{"formula": "amorphous InGaZnO4", "case": "O atom (neighbours Ga at 1.82 Å (which has 4 O), Ga at 1.84 Å (4 O), Zn at 2.05 Å (6 O); 2.88 Å from the defect) at an O vacancy (charge 0; the missing O was bonded to 2 Ga and 1 Zn; nearest metals Ga at 1.1 Å, Zn at 2.1 Å, Ga at 2.8 Å, Ga at 3.0 Å and Ga at 3.2 Å)", "xc": "LAK with a full core hole on r2SCAN geometries", "remark": "such values missed their lab check; a learned potential made the glass", "ΔE_onset (O K-edge XAS, relative to the same atom without the defect) [eV]": -0.64, "shift in the center of gravity of the O K-edge absorption relative to the same atom without the defect [eV]": -0.56}
{"formula": "amorphous In-Ga-Zn oxide (In:Ga:Zn = 3:1:2)", "case": "O atom (neighbours In at 2.06 Å (which has 4 O), In at 2.07 Å (5 O), In at 2.17 Å (5 O); 2.08 Å from the defect) at an O vacancy (charge +2; the missing O was bonded to 2 In and 1 Ga; nearest metals In at 2.3 Å, In at 2.4 Å, Ga at 2.6 Å, Zn at 3.4 Å and Ga at 3.5 Å)", "xc": "r2SCAN with a full core hole", "remark": "such values missed their lab check; a learned potential made the glass", "ΔE_onset (O K-edge XAS, relative to the same atom without the defect) [eV]": -0.76, "shift in the center of gravity of the O K-edge absorption relative to the same atom without the defect [eV]": 0.12}
{"formula": "In-Ga-Zn oxide (amorphous, 1:1:4 metal atomic ratio)", "case": "O atom (neighbours Ga at 1.89 Å (which has 4 O), Zn at 1.96 Å (4 O), Zn at 2.04 Å (4 O), Zn at 2.09 Å (5 O); 2.46 Å from the defect) at an O vacancy (charge +2; the missing O was bonded to 1 In and 3 Zn; nearest metals Zn at 2.0 Å, Zn at 2.3 Å, In at 2.4 Å, Zn at 2.6 Å and Zn at 3.3 Å)", "xc": "r2SCAN with a full core hole", "remark": "such values missed their lab check; a learned potential made the glass", "ΔE_onset (O K-edge XAS, relative to the same atom without the defect) [eV]": 0.43, "shift in the center of gravity of the O K-edge absorption relative to the same atom without the defect [eV]": -0.28}
{"formula": "In-Ga-Zn oxide (amorphous, 4:2:3 metal atomic ratio)", "case": "O atom (neighbours Ga at 1.90 Å (which has 4 O), Ga at 1.99 Å (4 O), In at 2.19 Å (5 O), In at 2.54 Å (5 O); 2.11 Å from the defect) at an O vacancy (charge +2; the missing O was bonded to 3 In; nearest metals In at 2.3 Å, In at 2.4 Å, In at 2.7 Å, Ga at 3.0 Å and Zn at 3.1 Å)", "xc": "LAK with a full core hole on r2SCAN geometries", "remark": "such values missed their lab check; a learned potential made the glass; includes a lasting rearrangement of the glass", "ΔE_onset (O K-edge XAS, relative to the same atom without the defect) [eV]": -0.80, "shift in the center of gravity of the O K-edge absorption relative to the same atom without the defect [eV]": -0.09}
{"formula": "amorphous In-Ga-Zn oxide (In:Ga:Zn = 3:1:1)", "case": "O atom (neighbours In at 2.09 Å (which has 5 O), In at 2.12 Å (5 O), In at 2.12 Å (5 O); 2.35 Å from the defect) at an O vacancy (charge 0; the missing O was bonded to 3 In and 1 Ga; nearest metals In at 1.7 Å, Ga at 1.7 Å, In at 2.6 Å, In at 2.8 Å and In at 3.5 Å)", "xc": "LAK with a full core hole on r2SCAN geometries", "remark": "such values missed their lab check; a learned potential made the glass", "ΔE_onset (O K-edge XAS, relative to the same atom without the defect) [eV]": -0.23, "shift in the center of gravity of the O K-edge absorption relative to the same atom without the defect [eV]": -0.45}
{"formula": "In-Ga-Zn oxide (amorphous, 1:1:2 metal atomic ratio)", "case": "O atom (neighbours Zn at 1.94 Å (which has 4 O), Ga at 1.98 Å (4 O), In at 2.24 Å (5 O), In at 2.32 Å (6 O); 2.32 Å from the defect) at an O vacancy (charge +2; the missing O was bonded to 2 Ga and 1 Zn; nearest metals Ga at 2.1 Å, Zn at 2.4 Å, Zn at 3.1 Å, Ga at 3.2 Å and Zn at 3.5 Å)", "xc": "LAK with a full core hole on r2SCAN geometries", "remark": "such values missed their lab check; a learned potential made the glass", "ΔE_onset (O K-edge XAS, relative to the same atom without the defect) [eV]": 0.16, "shift in the center of gravity of the O K-edge absorption relative to the same atom without the defect [eV]": -0.23}
{"formula": "In-Ga-Zn oxide (amorphous, 5:1:6 metal atomic ratio)", "case": "O atom (of a hydroxyl; neighbours In at 2.14 Å (which has 5 O), In at 2.20 Å (6 O), Zn at 2.47 Å (5 O); H at 0.994 Å; 0.99 Å from the defect) at interstitial H (charge +1; as a hydroxyl; nearest metals In at 2.5 Å, In at 2.7 Å, In at 2.7 Å, Zn at 2.8 Å and Zn at 3.0 Å)", "xc": "LAK with a full core hole on r2SCAN geometries", "remark": "such values missed their lab check; a learned potential made the glass", "ΔE_onset (O K-edge XAS, relative to the same atom without the defect) [eV]": 1.76, "shift in the center of gravity of the O K-edge absorption relative to the same atom without the defect [eV]": 1.40}
{"formula": "amorphous oxide of In and Ga in the atomic ratio 3:1", "case": "O atom (neighbours Ga at 2.01 Å (which has 5 O), In at 2.18 Å (6 O), In at 2.18 Å (5 O), In at 2.19 Å (6 O); 3.07 Å from the defect) at an O vacancy (charge +2; the missing O was bonded to 3 In and 1 Ga; nearest metals Ga at 1.9 Å, In at 2.3 Å, In at 2.5 Å, In at 2.5 Å and In at 3.4 Å)", "xc": "r2SCAN with a full core hole", "remark": "such values missed their lab check; a learned potential made the glass; includes a lasting rearrangement of the glass", "ΔE_onset (O K-edge XAS, relative to the same atom without the defect) [eV]": -0.25, "shift in the center of gravity of the O K-edge absorption relative to the same atom without the defect [eV]": 0.34}
{"formula": "glassy Ga₂O₃", "case": "O atom (of a hydroxyl; neighbours Ga at 1.92 Å (which has 4 O), Ga at 1.93 Å (5 O); H at 0.968 Å; 0.97 Å from the defect) at interstitial H (charge +1; as a hydroxyl; nearest metals Ga at 2.5 Å, Ga at 2.6 Å, Ga at 2.9 Å, Ga at 3.0 Å and Ga at 3.3 Å)", "xc": "r2SCAN with a full core hole", "remark": "such values missed their lab check; a learned potential made the glass", "ΔE_onset (O K-edge XAS, relative to the same atom without the defect) [eV]": 1.98, "shift in the center of gravity of the O K-edge absorption relative to the same atom without the defect [eV]": 0.81}
{"formula": "amorphous In-Ga-Zn oxide (In:Ga:Zn = 1:2:1)", "case": "O atom (neighbours Ga at 1.84 Å (which has 4 O), Ga at 1.86 Å (4 O), Zn at 1.89 Å (4 O); 2.48 Å from the defect) at an O vacancy (charge +2; the missing O was bonded to 3 Ga; nearest metals Ga at 2.5 Å, Ga at 2.7 Å, Ga at 3.3 Å, Zn at 3.3 Å and Zn at 3.4 Å)", "xc": "r2SCAN with a full core hole", "remark": "such values missed their lab check; a learned potential made the glass; includes a lasting rearrangement of the glass", "ΔE_onset (O K-edge XAS, relative to the same atom without the defect) [eV]": 0.15, "shift in the center of gravity of the O K-edge absorption relative to the same atom without the defect [eV]": -0.24}
{"formula": "In-Ga-Zn oxide (amorphous, 4:1:1 metal atomic ratio)", "case": "O atom (of a hydroxyl; neighbours Zn at 2.05 Å (which has 4 O), In at 2.16 Å (6 O), In at 2.16 Å (6 O); H at 1.015 Å; 1.01 Å from the defect) at interstitial H (charge +1; as a hydroxyl; nearest metals Zn at 2.2 Å, Zn at 2.3 Å, In at 2.7 Å, In at 2.7 Å and In at 2.8 Å)", "xc": "r2SCAN with a full core hole", "remark": "such values missed their lab check; a learned potential made the glass; includes a lasting rearrangement of the glass", "ΔE_onset (O K-edge XAS, relative to the same atom without the defect) [eV]": 1.47, "shift in the center of gravity of the O K-edge absorption relative to the same atom without the defect [eV]": 1.17}